## monoclinic As₂Be₄CsP (C2/m)
SevenNet-0 (machine-learned potential) results
remark: without LO-TO splitting
highest phonon wavenumber at q = 0 (without LO–TO splitting): 533 cm⁻¹

## monoclinic Fe₂NiPd₈ (C2/m)
EAM (force field) results
remark: without LO-TO splitting
highest phonon wavenumber at q = 0 (without LO–TO splitting): 220 cm⁻¹